1. C on O's site with added H near the interface of amorphous SiO2 on amorphous InGaZnO4 (model 2), 6.6 Å into the amorphous InGaZnO4 from interface 1: HSE06 (remark: one site in one model; a metastable level; the glass itself may hold the carrier; includes a wider rearrangement of the stack; this method missed its lab check) (+2/+1) charge transition level above the VBM of amorphous InGaZnO₄ 2.16 eV
2. C_O near the a-Al₂O₃/a-InGaZnO₄ interface, distance from interface 2 into the amorphous InGaZnO₄: 0.1 Å: TASK (remark: one site in one model; one charge is only metastable; the glass itself may hold the carrier; includes a wider rearrangement of the stack; an unsure charge correction; its depth differs with its charge; the same calculation in HSE06 missed its lab check) (+4/+3) charge transition level above the VBM of amorphous InGaZnO₄ 2.75 eV
3. an O vacancy with added S near the interface of amorphous HfO2 on amorphous InGaZnO4, 0.8 Å into the amorphous InGaZnO4 from interface 1: HSE06 (remark: one site in one model; the glass itself may hold the carrier; the passivant doesn't stay bonded at the defect; includes a wider rearrangement of the stack; an unsure charge correction; this method missed its lab check) (+6/+4) charge transition level above the VBM of amorphous InGaZnO₄ 1.87 eV